{"formula": "MnTiO4", "sg": "I-4m2, no. 119", "case": "(1 0 0) face, 5.6 Å film", "xc": "r²SCAN", "surface energy [J/m2]": 0.99}
{"formula": "gamma-ZrH", "case": "Hf_Zr, 25% Hf", "xc": "WC", "density of states within about 0.4 eV of the Fermi level [states/eV per atom]": 0.533}